Simulation summary

Co7Pd in P-6m2 by Meep, on r2SCAN -> dense-line contrast of the mask 93.9 %, reticle-induced offset in best focus between two pitches 11.7 nm
Tl2Cu2ZrTe4 in No. 21 by Boltzmann equation in r2SCAN -> average frequency-normalised phonon linewidth at 300 K (Boltzmann transport, r2SCAN) 12.76 %